Simulation summary

Crystal, System, Method, Remark, Result
In-Zn-O in the amorphous phase (In:Zn at. ratio 1:1), "O atom (neighbours Zn at 1.95 Å (which has 4 O), Zn at 2.04 Å (4 O), In at 2.21 Å (5 O), In at 2.23 Å (6 O)), pristine, quenched model 3, 1 eV broadening, energies calibrated against the measured ZnO peak", r2SCAN with a full core hole, such values missed their lab check; a learned potential made the glass, O K-edge onset energy (σ = 0.25 Mb) 531.87 eV; intensity-weighted mean energy of the O K-edge absorption (528–548 eV) 538.39 eV; 1st peak energy in O K-XANES (of 4 peaks) 533.7 eV; photon energy of O K-edge absorption peak 2 of 4 536.2 eV; oxygen K-edge NEXAFS peak position (3rd peak out of 4) 537.5 eV; position of the 4th of 4 absorption peaks at the O K edge 546.5 eV
GaN, "vacancy–vacancy complex (V_{N}–V_{Ga}), charge +1, spin 1/2, about C1 symmetry, nucleus: N with 4 Ga at 1.94 to 1.96 Å, 2.98 Å from the atom with the most spin", hybrid DFT (HSE06), -, a_iso(¹⁴N) 4.40 MHz; nitrogen-14 anisotropic hyperfine parameter (A∥ − a)/2 1.99 MHz; e²Qq/h (¹⁴N) 0.06 MHz; ∫(ρ↑ − ρ↓) dV over the atom's Voronoi cell 0.034 electrons; PAW-sphere s spin population of the atom 0.002 electrons; local p-channel spin population (PAW-sphere projection) 0.025 electrons
gaseous InI3, name: indium triiodide, ωB97M-V//ωB97X-D3(BJ), not checked against measurements, vertical IE 9.63 eV; first adiabatic ionization energy 9.25 eV; adiabatic electron affinity 2.45 eV
amorphous InGaZnO_x (In/Ga/Zn molar ratio 2/1/3), "O atom (bonded to 2 In and 2 Zn; 3.85 Å from the defect) at interstitial H (charge -1; as a hydroxyl; nearest metals Zn at 2.5 Å, Zn at 2.5 Å, Zn at 2.6 Å, In at 2.7 Å and In at 2.7 Å)", DFT (r2SCAN), "such values missed their lab check; a learned potential made the glass; metals trap two of the electrons, and in HSE06 such forms are almost never as stable as charge +1; includes a lasting rearrangement of the glass", nuclear quadrupole coupling constant C_Q of ¹⁷O -2.36 MHz; electric field gradient asymmetry parameter 0.30
gaseous CF3CF2CHF2, "name: 1,1,1,2,2,3,3-heptafluoropropane", B2GP-PLYP-D3(BJ)//ωB97X-D3(BJ), -, vertical IE 13.02 eV; first adiabatic ionization energy 11.83 eV
polar Pca2_1 Hf0.5Zr0.5O2(001) slab between the V faces of two VN(111) electrodes shorted together, "8 cation planes thick, ordered alloy, rock-salt VN strained to fit the film, abrupt single-domain model, polarization counted from cubic fluorite, at the interface that the polarization points away from", r2SCAN+rVV10, not checked against measurements, areal density of contacts between oxygen in the film and vanadium in the electrode 22.7 per nm²; closest O(film)···V(electrode) contact 2.00 angstrom; average length of interfacial contacts between O atoms of the film and V atoms of the electrode 2.17 angstrom; areal density of contacts between hafnium in the film and vanadium in the electrode 12.6 per nm²; closest Hf(film)···V(electrode) contact 2.85 angstrom; average length of interfacial contacts between Hf atoms of the film and V atoms of the electrode 3.41 angstrom
GaF3(01-12) plus one GaF3 unit, "reaction Ga* + F* + CH4(g) → Ga(CH3)* + HF(g) at the added Ga atom (originally bonded to 6 F), 2.01 nm² surface cell", HSE06-D3(BJ)//r2SCAN+rVV10, not checked against measurements, ΔE_rxn for the ligand-uptake step 0.40 eV
amorphous In-Ga oxide (In:Ga = 2:1), "In atom (bonded to 5 O; 3.20 Å from the defect) at interstitial H (charge +1; as a hydroxyl; nearest metals In at 2.6 Å, In at 2.6 Å, In at 2.9 Å, In at 3.2 Å and Ga at 3.4 Å)", LAK on r2SCAN geometries, "such values missed their lab check, which had only other elements; a learned potential made the glass", ¹¹⁵In quadrupole coupling C_Q (eQV_zz/h) 268 MHz